According to transition-state theory on rev-vdW-DF2//r2SCAN+rVV10, the reaction [C4H10O3Si]H* + HfCp(NMe2)3 → [C4H10O3Si]Hf(C5H5)(NMe2)2* + HNMe2 (HfCp(NMe2)3 = (cyclopentadienyl)tris(dimethylamido)hafnium) at a full inhibitor layer of butyltrihydroxysilane (bound by Si(nBu)(OH)3 + NH2* → SiC4H11O3* + NH3; 3.4 per nm²) on amorphous Si3N4 with 4.3 NH2 and 4.3 NH per 100 Å² of surface (A = 1.16 nm², P = 10 Pa) (remark: not checked against measurements; an unconfirmed saddle; its edge-sharing tetrahedra may be unusually reactive; one patch of a glass that a learned potential made; the separated products may be too high; the slab has a lower form; with estimated vibrations) has a base-10 logarithm of the per-site net rate in s⁻¹ at 150 °C, assuming no competing reactions of -10.4, a base-10 logarithm of the per-site net rate in s⁻¹ at 250 °C, assuming no competing reactions of -9.6 and a base-10 logarithm of the per-site net rate in s⁻¹ at 350 °C, assuming no competing reactions of -9.0. At the transition-state theory on optB88-vdW//r2SCAN+rVV10 level, the reaction O-H* + Hf(NMe2)4 → O-Hf(NMe2)3* + HNMe2 (Hf(NMe2)4 = tetrakis(dimethylamido)hafnium) at a full inhibitor layer of tris(dimethylamino)(methyl)silane (bound by SiMe(NMe2)3 + H* → SiC5H15N2* + C2H7N; 1.4 per nm²) on amorphous SiO2 with 4.1 OH per nm² (1.45 nm² cell, gas at 10 Pa) (remark: not checked against measurements; one patch of a glass that a learned potential made; the slab has a lower form; with estimated vibrations) shows a base-10 logarithm of the per-site net rate in s⁻¹ at 150 °C, assuming no competing reactions of 0.5, a base-10 logarithm of the per-site net rate in s⁻¹ at 250 °C, assuming no competing reactions of -0.7 and a base-10 logarithm of the per-site net rate in s⁻¹ at 350 °C, assuming no competing reactions of -1.5. According to transition-state theory on r2SCAN+rVV10, the reaction HfCl4 → HfCl3* + Cl* at a full inhibitor layer of benzaldehyde (bound by benzaldehyde → C7H5O* + ½ H2; 2.5 per nm²), less one molecule per cell, on bare Ru(0001) (1.57 nm² cell, gas at 10 Pa) (remark: not checked against measurements; an unconfirmed saddle; other bonds change too; the inhibitors move aside, over an unknown barrier; the product can fall back, so it assumes a further step that takes 1 s; with estimated vibrations) has a base-10 logarithm of the per-site net rate in s⁻¹ at 150 °C, assuming no competing reactions of 1.6, a base-10 logarithm of the per-site net rate in s⁻¹ at 250 °C, assuming no competing reactions of 1.9 and a base-10 logarithm of the per-site net rate in s⁻¹ at 350 °C, assuming no competing reactions of 0.8. At the transition-state theory on optB88-vdW//r2SCAN+rVV10 level, the reaction [C6H6N]* + AlMe2(OiPr) → Me* + [C6H6N]AlMe(OiPr) (AlMe2(OiPr) = isopropoxodimethylaluminium) at a full inhibitor layer of aniline (bound by aniline + OH* → C6H6N* + H2O; 4.5 per nm²) on OH-terminated amorphous Al2O3 (7.2 OH nm⁻²) (A = 1.11 nm², P = 10 Pa) (remark: not checked against measurements; a higher saddle may lie on the way; an unconfirmed saddle; one patch of a glass that a learned potential made; the slab has a lower form; with estimated vibrations) shows a base-10 logarithm of the per-site net rate in s⁻¹ at 150 °C, assuming no competing reactions of -33.1, a base-10 logarithm of the per-site net rate in s⁻¹ at 250 °C, assuming no competing reactions of -27.7 and a base-10 logarithm of the per-site net rate in s⁻¹ at 350 °C, assuming no competing reactions of -24.1.